Calculated properties

Calculations on an O atom (bonded to 4 In; 2.86 Å from the defect) at an O vacancy holding one H (charge -1; as H on metal; the missing O was bonded to 4 In; nearest metals In at 2.0 Å, In at 2.4 Å, Zn at 2.6 Å, In at 2.8 Å and In at 2.8 Å) in a-InGaZnO (In:Ga:Zn = 10:1:1) with LAK on r2SCAN geometries (remark: such values missed their lab check; a learned potential made the glass; it may ionize in a larger cell; metals trap two of the electrons, and in HSE06 such forms are almost never as stable as charge +1; includes a lasting rearrangement of the glass) yield a C_Q (e²qQ/h) of ¹⁷O of -3.56 MHz. Calculations on tin substituting for hafnium paired with strontium substituting for hafnium in m-hafnium(IV) oxide (lowest-energy structure taken separately for each charge) with DD-r2SCAN (remark: not checked against measurements) yield a defect relaxation volume in charge state -2 at E$_{F}$ = E$_{VBM}$ of 16.9 Å^3, a ΔV$_{rel}$ (q = -2, E$_{F}$ = E$_{C}$) of 14.4 Å^3, a slope of defect formation energy vs. (001) biaxial tensile strain, charge state -2, Fermi level at VBM of -280 meV/% and a slope of defect formation energy vs. tensile strain, uniaxial stress along [100], charge -2, Fermi level at the valence band edge of -181 meV/%.